Computed values

Q: What does r²SCAN+rVV10 give for the (001) facet of In2LuTl3Se6 (C2/m) (remark: may be polar)?
A: The surface energy γ is 0.66 J/m^2.

Task: estimate the r²SCAN+rVV10 result for the (010) facet of Ti4Sr3Cs2O11F2 (Amm2).
Answer: surface energy γ 1.02 J/m^2

Task: estimate the r²SCAN+U+rVV10 result for the (001) facet of (VO)2(SO4)2·H2O (P-1).
Answer: surface energy γ 0.23 J/m^2

Task: estimate the DFT (r2SCAN) result for the (100) facet of Ni2W3N (P4132) (non-spin-polarized).
Answer: surface energy γ 2.95 J/m^2

Task: estimate the DFT (r2SCAN) result for the (001) facet of ZrCuKSe3 (Cmcm).
Answer: surface energy γ 0.40 J/m^2

Q: What does r²SCAN+rVV10 give for the (061) surface of (CO2)(TeF6)2 (C2/m)?
A: The surface energy γ is 0.12 J/m^2.

Q: What does DFT (r2SCAN) give for the (010) facet of In2RhMg (Cmcm)?
A: The surface energy γ is 0.81 J/m^2.

Q: What does DFT (r2SCAN) give for the (10-2) facet of Ti6CN3 (P21/m)?
A: The surface energy γ is 2.07 J/m^2.

Q: What does DFT (r2SCAN) give for the (0001) surface of TlV4S8 (R3m) (another cut)?
A: The surface energy γ is 0.11 J/m^2.

Q: What does DFT (r2SCAN) give for the (111) facet of Ni2As (Cmc21) (non-spin-polarized)?
A: The surface energy γ is 1.15 J/m^2.

Task: estimate the r²SCAN+rVV10 result for the (10-1) surface of K6Bi2O (C2/c).
Answer: surface energy γ 0.28 J/m^2

Q: What does DFT (r2SCAN) give for the (101) facet of double perovskite La2LiSbO6?
A: The surface energy γ is 1.05 J/m^2.

Task: estimate the r²SCAN+U+rVV10 result for the (01-18) facet of TlFeCO6Se (R3).
Answer: surface energy γ 0.35 J/m^2

Task: estimate the DFT (r2SCAN) result for the (105) facet of OsCoNdSi2 (I-4m2) (non-spin-polarized).
Answer: surface energy γ 1.86 J/m^2

Q: What does DFT (r2SCAN) give for the (310) facet of Pd7Ni5 (C2/m)?
A: The surface energy γ is 1.57 J/m^2.

Q: What does r²SCAN+rVV10 give for the (112) surface of Hg2In4Sn2SeS11 (C2/m)?
A: The surface energy γ is 0.45 J/m^2.

Q: What does r²SCAN+rVV10 give for the (110) facet of Se5S (C2)?
A: The surface energy γ is 0.18 J/m^2.

Q: What does DFT (r2SCAN) give for the (130) facet of kagome-staircase nickel orthovanadate?
A: The surface energy γ is 1.14 J/m^2.

Task: estimate the r²SCAN+rVV10 result for the (010) surface of Zn2SnSiN4 (Pmn21).
Answer: surface energy γ 1.43 J/m^2

Q: What does DFT (r2SCAN) give for the (103) facet of Ag2K2CsH4I4F5 (P-42m)?
A: The surface energy γ is 0.18 J/m^2.

Q: What does DFT (r2SCAN) give for the (001) surface of Cu3Si2AsSe4 (Cm)?
A: The surface energy γ is 0.37 J/m^2.

Q: What does DFT (r2SCAN) give for the (001) surface of Mg25Te2S23 (Immm) (remark: perhaps lowered by a distortion)?
A: The surface energy γ is 0.52 J/m^2.

Task: estimate the r²SCAN+rVV10 result for the (010) facet of GaYCaGeO6 (Pc).
Answer: surface energy γ 1.56 J/m^2

Q: What does DFT (r2SCAN) give for the (061) facet of SnPbYGe (Cmcm) (remark: perhaps lowered by a distortion)?
A: The surface energy γ is 0.52 J/m^2.